formula; symmetry; system; theory; result
ScAl2N3; I-4m2; -1.5% uniaxial strain along [110], other dimensions held; DFT (PBEsol); "E_strained − E_unstrained 2.012 meV/atom; uniaxial stress (tension positive) -3.526 GPa"
NaNCO; R3m; ε_biax = +2.4% in the (0001) plane, all other strains zero; r2SCAN meta-GGA; "mean distance to the closest neighbouring atom 1.513 angstrom; minimum distance from N to its nearest neighbors 1.188 angstrom; maximum distance from N to its first-shell neighbors 1.188 angstrom"
magnesium germanium nitride (MgGeN2); R-3m; -; DFT (PBEsol); cell volume per atom 9.5 Å³/atom
cooperite (platinum monosulfide); -; -; DFT (PBEsol); "lowest ω_opt(Γ) (< 0 if imaginary) 107.7 cm^-1; isotropic average of the lattice thermal conductivity tensor at 300 K 57.38 W m-1 K-1; lattice contribution to the thermal conductivity normal to the c axis at 300 K 58.17 W m-1 K-1; c-axis κ_lat at 300 K 55.81 W m-1 K-1; directionally averaged lattice thermal conductivity at 300 K without isotope scattering 59.54 W m-1 K-1"